First-principles data

## rhombohedral Ga1 In3 O6 [R3]
HSEsol results
remark: doubtful: it includes the strain energy of another functional's geometry
mixing energy relative to In$_2$O$_3$ and Ga$_2$O$_3$ in the R$\bar{3}$c structure: 22.06 meV per atom